With r2SCAN, we obtain for Sn₆SSeTe₄ (Cm, #8) (remark: doubtful: it relaxed to a cell whose proportions differ from the given one's by over 8%) a B0 of 7 GPa.

With PBEsol, we obtain for ZrFeRhGa (F4̄3m, #216) a B0 of 199 GPa.